- quartz (O₂Si) [P3₂21], Sn_{Si}–S_{O}, charge +3, spin 1/2, about C1 symmetry, nucleus: S with 2 O at 1.55 Å, part of the defect and with the most spin: HSE06 (remark: the sign means little, as η is near 1) quadrupole coupling eQVzz/h of ³³S -31.6 MHz, field-gradient asymmetry η 0.91
- monoclinic HfO2 [P21/c], S on O's site next to S on O's site, charge +1, spin 1/2, on the O site with 3 Hf at a mean 2.08 Å and the O site with 3 Hf at a mean 2.08 Å, about C1 symmetry, nucleus: S with 4 Hf at 2.40 to 3.08 Å and 1 S at 2.54 Å, part of the defect, 2.54 Å from the atom with the most spin: PBEsol on HSE06 geometries (remark: this charge is never the stable one) quadrupole coupling eQVzz/h of ³³S -17.3 MHz, net spin on the atom (in its Voronoi cell) 0.286 electrons
- wurtzite OZn, S_{O}, charge +1, spin 1/2, about C1 symmetry, nucleus: S with 4 Zn at 2.26 to 2.28 Å, part of the defect and with the most spin: DD-PBE0 on HSE06 geometries (remark: this charge is never the stable one; not fully relaxed; probably depends on the cell's size; sensitive to the k-mesh) quadrupole coupling eQVzz/h of ³³S -19.5 MHz, net spin on the atom (in its Voronoi cell) 0.276 electrons
- 4H-SiC [P63mc], S on C's site next to a vacancy of Si, 4H polytype, charge 0, spin 1, on the hexagonal site of C and the hexagonal site of Si, about Cs symmetry, nucleus: S with 3 Si at 2.16 to 2.17 Å, part of the defect, 3.04 Å from the atom with the most spin: DD-PBE0 on HSE06 geometries quadrupole coupling eQVzz/h of ³³S 11.6 MHz, net spin on the atom (in its Voronoi cell) 0.024 electrons
- alpha-quartz GeO₂ [P3₁21], S_{O}, charge +1, spin 1/2, about C1 symmetry, nucleus: S with 2 Ge at 2.26 to 2.28 Å, part of the defect and with the most spin: HSE06 (remark: a lower, rearranged state exists) quadrupole coupling eQVzz/h of ³³S -28.2 MHz, field-gradient asymmetry η 0.68, net spin on the atom (in its Voronoi cell) 0.835 electrons, net s spin on the atom (in its PAW sphere) 0.017 electrons, net p spin on the atom (in its PAW sphere) 0.518 electrons, net d spin on the atom (in its PAW sphere) 0.002 electrons
- wurtzite AlN, S_{N}–C_{N}, charge +1, spin 1/2, about Cs symmetry, nucleus: S with 4 Al at 2.21 to 2.30 Å, part of the defect, 2.96 Å from the atom with the most spin: r2SCAN on HSE06 geometries quadrupole coupling eQVzz/h of ³³S -3.99 MHz, net spin on the atom (in its Voronoi cell) 0.075 electrons
- HfO₄Zr [Pc], S_{O}, polar orthorhombic phase, Hf and Zr in alternate (001) planes, charge +3, spin 1/2, on the O site with 2 Hf and 1 Zr at a mean 2.11 Å, about C1 symmetry, nucleus: S with 1 O at 1.64 Å, 1 Zr at 2.46 Å and 3 Hf at 2.51 to 3.03 Å, part of the defect and with the most spin: DD-PBE0 on HSE06 geometries (remark: this charge is never the stable one) quadrupole coupling eQVzz/h of ³³S 48.2 MHz, net spin on the atom (in its Voronoi cell) 0.441 electrons
- C [Fd-3m], S on C's site next to S on C's site, charge -1, spin 1/2, about Cs symmetry, nucleus: S with 5 C at 1.79 to 1.92 Å and 1 S at 2.35 Å, part of the defect, 2.35 Å from the atom with the most spin: HSE06 quadrupole coupling eQVzz/h of ³³S 16.8 MHz, field-gradient asymmetry η 0.19, net spin on the atom (in its Voronoi cell) 0.018 electrons, net s spin on the atom (in its PAW sphere) 0.017 electrons, net p spin on the atom (in its PAW sphere) 0.007 electrons, net d spin on the atom (in its PAW sphere) -0.003 electrons